DFT results

* CHCHCHCHC adsorbed on Al/Ru-terminated RuAl(110): rev-vdW-DF2 shortest C-Ru distance (adsorbate C, surface Ru) 1.99 Å, shortest C-Al distance (adsorbate C, surface Al) 2.20 Å, shortest H-Ru distance (adsorbate H, surface Ru) 1.75 Å, maximum C-C bond length within the adsorbate 1.41 Å, longest intra-adsorbate C-H bond length 1.26 Å
* trimethyl indium adsorbed on the bare (110) facet of RuO2, not dissociated, surface concentration 0.85E14 cm-2: rev-vdW-DF2 (remark: at best metastable, as a reacted form is lower in r2SCAN+rVV10) shortest adsorbate–surface C–Ru distance 2.56 Å